When the (110) surface of Ca2MgPAs (Cmc21) (12.2 Å film) is calculated with r2SCAN, the ionization potential is 3.22 eV.
When neutral H_i in LaRuRhAs2 (I-4m2, No. 119) (cell size N_atoms = 25) is calculated with PBEsol, the density of states within about 0.4 eV of the Fermi level is 0.557 states/eV per atom.
We ran PET-OMat-S (machine-learned potential) on the (11-20) surface of Co2AgAl (P-6m2) (6.7 Å film) and found that its surface energy is 1.34 J/m².
We ran r2SCAN on Eu_Sr in Ba3SrPt (R-3m, No. 166) (substituted fraction x = 1/7) and found that its density of states within about 0.4 eV of the Fermi level is 0.776 states/eV per atom, its spin polarisation near the Fermi level is 6.95 % and its net spin moment of the cell is 7.733 μB.